An O atom (bonded to 1 Ga and 2 Zn; 3.21 Å from the defect) at interstitial H (charge -1; as H on metal; nearest metals Zn at 1.7 Å, Zn at 1.8 Å, Zn at 2.6 Å, Zn at 3.3 Å and Zn at 3.3 Å) in amorphous ternary oxide containing gallium and zinc in a mole ratio of 1 to 5 was studied in DFT (r2SCAN) (remark: not checked against measurements; a learned potential made the glass; usually not the lowest form at this charge; without the cell's charged background, about 0.2 eV higher per unit of positive charge; with the core hole its sign may differ), where its O 1s XPS binding energy shift (initial-state approximation) referenced to the mean of all O sites in the defect-free film equals -0.13 eV and its defect-induced initial-state shift in the O 1s binding energy of the same atom equals 0.04 eV. Within DFT (r2SCAN), an O atom (neighbours Zn at 1.87 Å (which has 4 O), Zn at 1.94 Å (5 O), Zn at 2.03 Å (6 O), Ga at 2.04 Å (5 O)) in a-InGaZnO (In:Ga:Zn = 1:1:4) (defect-free, quenched sample 3) (remark: not checked against measurements; a learned potential made the glass) is found to have an O 1s XPS binding energy shift (initial-state approximation) referenced to the mean of all O sites in the defect-free film of -0.38 eV. Within DFT (r2SCAN), an O atom (bonded to 3 Ga; 3.80 Å from the defect) at interstitial H (charge -1; as a hydroxyl; nearest metals Ga at 2.4 Å, Ga at 2.4 Å, Ga at 2.5 Å, Ga at 2.8 Å and Ga at 3.2 Å) in a-Ga$_{2}$O$_{3}$ (remark: not checked against measurements; a learned potential made the glass; metals trap two of the electrons, and in HSE06 such forms are almost never as stable as charge +1; includes a lasting rearrangement of the glass; without the cell's charged background, about 0.2 eV higher per unit of positive charge; with the core hole its sign may differ) is found to have an O 1s XPS binding energy shift (initial-state approximation) referenced to the mean of all O sites in the defect-free film of 0.71 eV and a defect-induced initial-state shift in the O 1s binding energy of the same atom of 0.36 eV. Within DFT (r2SCAN), an O atom (bonded to 2 Ga and 1 Zn; 3.98 Å from the defect) at an O vacancy (charge 0; the missing O was bonded to 1 In, 1 Ga and 2 Zn; nearest metals Ga at 1.7 Å, In at 1.9 Å, Zn at 2.4 Å, Zn at 2.9 Å and Zn at 2.9 Å) in amorphous In-Ga-Zn oxide (In:Ga:Zn = 3:1:2) (remark: not checked against measurements; a learned potential made the glass; includes a lasting rearrangement of the glass; with the core hole its sign may differ) is found to have an O 1s XPS binding energy shift (initial-state approximation) referenced to the mean of all O sites in the defect-free film of -0.49 eV and a defect-induced initial-state shift in the O 1s binding energy of the same atom of -0.42 eV.